Within finite-field PBEsol, those unreacted Si-H bonds that were held in place (9 per cell) around the step Cl* + H* → HCl(g) (at two top atoms that face each other across a trough (Ge-Cl and Ge-H)) on otherwise hydrogen-covered silicon (110) face (supercell cross-section 1.3 nm²) (remark: not checked against measurements; each bond is taken as a local mode) is found to have a summed IR stretch intensity (before the step, E ⊥ surface) of 54 km/mol. Cu-for-Mo substitution at the CSL interface of tetragonal MoSi₂(110) and WC-type TaN(0001) (Ta-terminated) (substituting on the most open Mo site, one solute atom per 0.71 nm², matched at 4:9 surface cells, rotated by 0.1°, TaN strained by 2.8% and 2.5%) was studied in DFT-r2SCAN (remark: not checked against measurements; an idealized interface, with no sites tried inside the TaN), where its segregation energy from substitutional solution in the MoSi₂ bulk (negative when the solute is bound) equals -2.41 eV. Within DFT-HSE06, a La(Hf)-V(O) pair in polar orthorhombic hafnia (Pca2₁) (energetically preferred configuration in each charge state) (remark: not checked against measurements) is found to have a (+/0) charge transition level above the VBM of 3.95 eV, a pressure coefficient of the (+1/0) transition level relative to the valence band maximum of 1 meV/GPa and a pressure coefficient of EC − ε(+1/0) of 8 meV/GPa. Within DFT-r2SCAN, a Zn atom (neighbours O at 1.90, 1.98 and 2.04 Å; H at 1.72 Å; nearest metal Ga at 2.91 Å; 1.72 Å from the defect) at interstitial H (charge -1; as H on metal; nearest metals Zn at 1.7 Å, Zn at 1.7 Å, Ga at 2.5 Å, Ga at 3.1 Å and Ga at 3.3 Å) in amorphous GaZnO_x (Ga/Zn = 2/1) (remark: such values missed their lab check; a learned potential made the glass; usually not the lowest form at this charge; includes a lasting rearrangement of the glass) is found to have a C_Q(⁶⁷Zn) of 13.6 MHz and an EFG asymmetry parameter η of 0.74.